Q: What does PBE0-D3(BJ)/SMD//B3LYP-D4 give for the wet-etch step in which aqueous HF2⁻ breaks the Ge-Si bond of the SiGe cluster model Ge(SiH3)(OH)2-SiH3 (6 extra explicit H2O, [etchant] = 1 M, associative pathway) (remark: this method missed its lab check; ωB97M-V's barriers for Ge and SiGe are far above those from measured etch rates)?
A: The maximum Gibbs energy rise from the reactants or any minimum to a later transition state at 25 °C is 131.0 kJ/mol and the decadic logarithm of the Eyring–Polanyi rate per bond in s⁻¹ at 25 °C with etchant at 1 mol dm⁻³ is -10.2.

Q: What does r2SCAN+rVV10 give for a single chlorine atom on a pristine suspended single-layer 1H-WSe2 membrane (permeation TS) (remark: bonds of the sheet break open; new bonds form within the sheet)?
A: The harmonic frequency of the adsorbate's highest mode (frozen substrate) is 332 cm^-1 and the 2nd largest harmonic wavenumber from the guest-only partial Hessian (sheet frozen) is 238 cm^-1.

Task: estimate the r2SCAN+rVV10 result for a gain peak (mostly the rock of CH3 bonded to N; the 2nd highest in wavenumber of 3 such) in the infrared difference spectrum (after less before, reacting groups only, field normal to the surface, 20 cm-1 line width) of the step Ti(NMe2)4 → Ti(NMe2)3* + NMe2* on Ru(0001) with hcp-site O at one-quarter-monolayer coverage in a (2×2) arrangement (lateral cell size 1.0 nm²) (remark: not checked against measurements; the product may have lower forms).
Answer: infrared intensity per cell of a single line as high as the gain peak 2.3 km/mol

Q: What does DFT-HSE06 give for interstitial C in MgZn3Se4 in P-43m (an ordered alloy)?
A: The nearest-neighbour distance d_NN of C (neighbour: Se), charge +2 is 1.86 Å, the nearest-neighbour distance d_NN of C (neighbour: Se), charge +1 is 1.92 Å, the nearest-neighbour distance d_NN of C (neighbour: Se), charge 0 is 1.82 Å and the nearest-neighbour distance d_NN of C (neighbour: Se), charge -1 is 1.89 Å.

Q: What does RPBE on r2SCAN geometries give for interstitial Rh in IrSi in Pnma (remark: not checked against measurements; it pushes an atom of Ir off its site)?
A: The solution energy of Rh relative to bulk Rh is 1.57 eV.

Task: estimate the LAK on r2SCAN geometries result for a Zn atom (bonded to 4 O; 3.60 Å from the defect) at interstitial H (charge +1; as a hydroxyl; nearest metals Ga at 2.2 Å, Ga at 2.4 Å, Zn at 2.5 Å, Zn at 2.7 Å and Zn at 2.9 Å) in amorphous Ga-Zn oxide (Ga:Zn = 1:2) (remark: such values missed their lab check; a learned potential made the glass).
Answer: QCC C_Q for Zn-67 27.4 MHz

Task: estimate the RPBE result for a single N adatom on bare CoSi2(111), ending in a Si-Co-Si trilayer (remark: not checked against measurements).
Answer: E_ads (vs. isolated atom, negative = bound) -4.243 eV

Task: estimate the transition-state theory on HSE06-D3(BJ)//r2SCAN+rVV10 with a ωB97M-V cluster correction result for the reaction NH3 → NH2* + H* (dissociative adsorption) on SiO2(0001) (α-quartz, bare, siloxane termination) (periodic cell with a 1.44 nm² cross section) (remark: r2SCAN+rVV10 missed its lab check on barriers; another bond may react more easily; may be largely strain; the saddle may be that of another motion).
Answer: base-10 logarithm of the forward reaction rate (s⁻¹ per vacant site) for the gaseous reactant at 1 Torr and 100 °C -26.5, base-10 logarithm of the forward reaction rate (s⁻¹ per vacant site) for the gaseous reactant at 1 Torr and 200 °C -20.4, base-10 logarithm of the forward reaction rate (s⁻¹ per vacant site) for the gaseous reactant at 1 Torr and 300 °C -16.5 and base-10 logarithm of the forward reaction rate (s⁻¹ per vacant site) for the gaseous reactant at 1 Torr and 400 °C -13.6

Task: estimate the PBEsol ΔSCF on r2SCAN+rVV10 geometries result for a Hf atom (in Cl3Hf; bonded to 3 Cl, and to 2 F of the surface) of reacted HfCl4 (split into Cl3Hf (on F) and Cl (on Al)) on fluorinated α-Al2O3(1-102), with 8.2 terminal F and 8.2 bridging F per nm² (coverage 0.82 per nm²) (remark: its lab check passed, but had no case like this; the surface is metastable, as it has a lower form; its calibration, in a metal, may not carry over; other products may be lower; less sure for a transition metal in a compound).
Answer: Hf 4f7/2 core ionization energy (relative to the vacuum level of the surface with no adsorbate, calibrated using one experimental peak) 25.76 eV

Task: estimate the r2SCAN+rVV10//rev-vdW-DF2 result for the reaction Ti(CH3)Cl3* → TiCl3* + CH3* on Al-terminated γ-TiAl(110) precovered with 6.6 C2H5 per nm² (simulation cell of 1.37 nm² in the surface plane) (remark: the same calculation in rev-vdW-DF2 missed its lab check on clean surfaces' barriers; the barrier may be far too high, as the path may not begin at the reactant's lowest pose; the surface itself rearranges; the energy of spin polarization is rev-vdW-DF2's; the layer rearranges into a higher form than its reference, and a lower one may exist; may include a further rebuilding of the surface; the slab's lower magnetic state isn't used; it binds differently on the clean surface).
Answer: transition-state energy relative to that on the clean surface, both referenced to the gas phase 4.17 eV

Q: What does HSE06-D3(BJ)//r2SCAN+rVV10 give for the etch step (*Ge)GeF3 + H2O(g) → *GeH + GeF3(OH)(g) (H2O breaking the last Ge-Ge back bond; once the site has reacted with 2 F2) on F-covered Ge(110) with one adatom bound to each topmost Ge (periodic slab with a lateral area of 1.36 nm²) (remark: its k-points omit Γ, so the gap may be too wide; may include the relief of strain in an etched pit; other bonds change too)?
A: The calculated band gap E_g of the thin slab after reaction (surface states included, any gas-phase product removed) is 2.41 eV, the E_HOMO of the reacted slab (E_vac = 0, any gas product removed) is -7.85 eV and the vacuum-aligned lowest unoccupied level of the product slab, free of gaseous products is -5.44 eV.

Task: estimate the DFT-HSE06 result for Hf0.5Zr0.5O2:(Al,F) in the polar Pca2₁ phase, 6.25% cation-site Al and 3.12% anion-site F (no applied stress, random alloy modelled by one Hf15Zr15Al2O62F2 SQS, single-domain, axis convention: 1 the longest axis, 3 parallel to P on the fluorite-referenced branch) (remark: not checked against measurements).
Answer: piezoelectric constant e33 -1.44 C m⁻², piezoelectric constant e31 -2.55 C m⁻², piezoelectric constant e32 -1.69 C m⁻², piezoelectric constant e15 -0.52 C m⁻² and piezoelectric constant e24 0.45 C m⁻²